First-principles data

Mo(110), with half a layer of O in threefold hollows (2×1), surface Mo atom (bonded to H, O and 10 Mo, and to N of the adsorbate; 1.1 Å below the adsorbate-free surface's top heavy atom) beside the adsorbed product of the step NH3 → NH2* + H* (NH3 dissociates at a bond to H), coverage 0.89 per nm²
functional: PBEsol ΔSCF on r²SCAN+rVV10 geometries
remark: the product may have lower forms
core-level Mo 3d5/2 binding energy (from the Fermi level, calibrated to one measured line): 228.17 eV
core-level Mo 3d5/2 binding-energy shift (relative to the substrate's own line): 0.27 eV

copper in #225, substitutional Ru-Cl pair (both on Cu sites), 108 atoms in the defect-free supercell
functional: r2SCAN
Ru-Cl distance (in the most stable configuration found): 4.49 Å

reaction AlH3(N(CH3)3)* → AlH3* + N(CH3)3* on Al/Ni-terminated NiAl(110) precovered with 3.7 (Cp) per nm², simulation cell of 1.64 nm² in the surface plane
functional: RPBE//rev-vdW-DF2
remark: only an estimate, as no saddle converged; the reactant is unbound in this method, so this means little; the top lies below the separated reactants or products
activation barrier from the adsorbed reactant: -0.17 eV

amorphous indium zinc oxide with an atomic In:Zn ratio of 1:3, Zn atom (bonded to 4 O; 3.74 Å from the defect) at an O vacancy holding one H (charge -1; as H on metal; the missing O was bonded to 1 In and 3 Zn; nearest metals Zn at 1.5 Å, Zn at 1.8 Å, In at 2.0 Å, Zn at 2.5 Å and Zn at 3.1 Å)
functional: LAK on r²SCAN geometries
remark: such values missed their lab check; a learned potential made the glass; it may ionize in a larger cell; metals trap two of the electrons, and in HSE06 such forms are almost never as stable as charge +1
quadrupole coupling C_Q of ⁶⁷Zn: -22.5 MHz

interstitial H in amorphous In-Ga oxide (In:Ga = 1:1), 180-atom sample no. 8
functional: r²SCAN + transition-state theory
remark: a learned potential made the glass; not checked against measurements
ratio of the proton's diffusivity to the deuteron's (at 100 °C): 1.7
ratio of the proton's diffusivity to the deuteron's (at 200 °C): 1.6
ratio of the proton's diffusivity to the deuteron's (at 300 °C): 1.6
ratio of the proton's diffusivity to the deuteron's (at 400 °C): 1.6

reaction Ti(NH2)(Cp)* + H* → Ti(NH2)* + CpH* on N/Ti-terminated TiN(100)
functional: optB88-vdW//rev-vdW-DF2
remark: the same calculation in rev-vdW-DF2 missed its lab check; a lower minimum lies just before the saddle; only an estimate, as no saddle converged
activation barrier from the separately adsorbed reactants: 2.33 eV

cyclo[CH2CH2CH2CH2CH2] adsorbed on Al/Sc-terminated Al3Sc(111)
functional: optB88-vdW//rev-vdW-DF2
remark: the same calculation in rev-vdW-DF2 missed its lab check on binding energies
harmonic free energy of adsorption at 10 Pa (200 °C): 0.67 eV
harmonic free energy of adsorption at 10 Pa (300 °C): 0.91 eV
harmonic free energy of adsorption at 10 Pa (400 °C): 1.15 eV

amorphous In-Ga-Zn-O (In:Ga:Zn = 1:4:1), Ga atom (bonded to 4 O at 1.81 to 1.90 Å), melt-quench model no. 1, without defects
functional: r2SCAN
remark: such values missed their lab check; a learned potential made the glass
quadrupole coupling C_Q of ⁷¹Ga: 15.5 MHz
field-gradient asymmetry η: 0.60